Calculated properties

Crystal & Space group & Theory & Remark & Result \\
\hline
V6CO2 & P-31m & HSE06 hybrid DFT & doubtful: it includes the strain energy of another functional's geometry & formation energy -1.09 eV per atom \\
In3B2P4Sb & R3m & r2SCAN meta-GGA & - & density of states within about 0.2 eV of the Fermi level 0.214 states/eV per atom \\